Computed values

triclinic H2SeO3 [P1, triclinic], at a pressure of 6 GPa by rev-vdW-DF2 -> mean electron mass 0.90 m_e
K2TaNbO6 [Pm], -4.5% biaxial strain in the (001) plane, other dimensions held by GGA-PBEsol (remark: doubtful) -> mean electron mass 0.38 m_e
Sn2GeSeTe2 [P3m1], +4.5% shear strain between [1-100] and [0001] by GGA-PBE (remark: doubtful: the gap is so narrow that the bands may be inverted) -> mean electron mass 0.21 m_e
trigonal Ga4Al2P3As3 [P3m1, trigonal], +1% [11-20] uniaxial strain by r²SCAN+D3(BJ) -> mean electron mass 0.15 m_e
orthorhombic Sc3In2N5 [Immm, orthorhombic] by LDA -> mean electron mass 0.28 m_e
rocksalt baria [Fm-3m, cubic], at a pressure of 4 GPa by r²SCAN -> mean electron mass 0.47 m_e; vs measured: BaO (phase not stated) at ambient pressure: electron mass 0.86 m_e (500 to 700 K, polaron, Hall mobility)
21R-carborundum, +4.5% [0001]/[1-100] shear strain by GFN1-xTB (tight binding) (remark: doubtful) -> mean electron mass 0.61 m_e; vs measured: unstrained SiC (α, P63mc): electron mass 0.6 m_e (averaged effective mass)
orthorhombic magnesium silicon nitride, +3.6% [001]/[010] shear strain by WC -> mean electron mass 0.35 m_e
tetragonal AgCu2I3 [I-4m2, tetragonal] by GGA-PBEsol -> mean electron mass 0.14 m_e
orthorhombic MgCd2Te3 [Imm2, orthorhombic] by PBEsol+D3(BJ) -> mean electron mass 0.10 m_e
monoclinic In2GaAlS5O [Cm, monoclinic], -3.6% [010] uniaxial strain by r²SCAN -> mean electron mass 0.21 m_e
monoclinic MgZn3SSe3 [Pm, monoclinic], +2% (001) biaxial strain by LDA -> mean electron mass 0.12 m_e